Mn5Fe(PO4)6 in P1 / r2SCAN+U / spin splitting between the valence band edges 0.27 eV / fully spin-polarised energy range at the bottom of the conduction band 0.40 eV
monoclinic RaAm(PO₄)₂ in C2/c, No. 15 / DFT-r2SCAN / spin splitting between the valence band edges 0.46 eV / fully spin-polarised energy range at the bottom of the conduction band 2.09 eV
monoclinic C₄H₆CuN₈ in P2₁/c, No. 14 / r2SCAN+rVV10 / spin splitting between the valence band edges 0.19 eV / fully spin-polarised energy range at the bottom of the conduction band 2.76 eV
triclinic C₂₆H₂₄CoF₂N₈O₁₀ in P1̄, No. 2 / r2SCAN+rVV10 / spin splitting between the valence band edges 0.58 eV / fully spin-polarised energy range at the bottom of the conduction band 0.04 eV
trigonal rubidium lead manganese chloride (RbPbMn₂Cl₈) in P3̄, No. 147 / r2SCAN+U+rVV10 / spin splitting between the valence band edges 0.21 eV / fully spin-polarised energy range at the bottom of the conduction band 4.02 eV
orthorhombic NaYbSiO₄ in Pnma, No. 62 / DFT-r2SCAN / spin splitting between the valence band edges 0.33 eV / fully spin-polarised energy range at the bottom of the conduction band 3.73 eV
triclinic CuTi₃V₂(PO₄)₆ in P1, No. 1 / r2SCAN+U / spin splitting between the valence band edges 1.12 eV / fully spin-polarised energy range at the bottom of the conduction band 0.49 eV
triclinic Fe₁₉Si₁₂O₄₈ in P1̄, No. 2 / r2SCAN+U / spin splitting between the valence band edges 0.26 eV / fully spin-polarised energy range at the bottom of the conduction band 0.01 eV
tetragonal Rb₃CmF₈ in I4/mmm, No. 139 / DFT-r2SCAN / spin splitting between the valence band edges 0.36 eV / fully spin-polarised energy range at the bottom of the conduction band 2.51 eV
monoclinic lithium cerium manganese chloride (Li₂CeMnCl₈) in P2/m, No. 10 / r2SCAN+U+rVV10 / spin splitting between the valence band edges 0.79 eV / fully spin-polarised energy range at the bottom of the conduction band 0.05 eV
Zn2Mn(PO4)2 in P-1 / r2SCAN+U / spin splitting between the valence band edges 1.07 eV / fully spin-polarised energy range at the bottom of the conduction band 0.06 eV
monoclinic potassium barium plutonium oxide (K₃Ba₂PuO₆) in C2/m, No. 12 / r2SCAN+U / spin splitting between the valence band edges 0.72 eV / fully spin-polarised energy range at the bottom of the conduction band 0.40 eV
Rb3Ce2PuTe6 in C2/m / r2SCAN+rVV10 / spin splitting between the valence band edges 0.37 eV / fully spin-polarised energy range at the bottom of the conduction band 0.55 eV
Rb2VS3 in Cmcm / r2SCAN+rVV10 / spin splitting between the valence band edges 0.50 eV / fully spin-polarised energy range at the bottom of the conduction band 0.40 eV
monoclinic rubidium indium titanium chloride (Rb₂InTiCl₆) in P2₁/c, No. 14 / r2SCAN+U+rVV10 / spin splitting between the valence band edges 0.19 eV / fully spin-polarised energy range at the bottom of the conduction band 0.62 eV
Ni3Mn3Te2O16 in Cm / r2SCAN+U / spin splitting between the valence band edges 0.50 eV / fully spin-polarised energy range at the bottom of the conduction band 1.43 eV